DFT results

Q: What does DFT-PBEsol give for the band of the bend of OH bonded to Si (mixed with the Si-O stretch of OH bonded to Si; motion of the slab's own bonds; one mode per cell) at the reacting site before the step O-SiMe3* + SiH2(NEt2)2 → O-SiH2(NEt2)* + SiMe3(NEt2) (earlier: SiMe3(NMe2) binds at O-H and loses NMe2 as HNMe2) on α-cristobalite SiO2(101) with 4.9 single silanols per nm² (1.6 nm² cell) (remark: such values missed their lab check in r2SCAN+rVV10)?
A: The harmonic vibrational frequency is 988 cm⁻¹.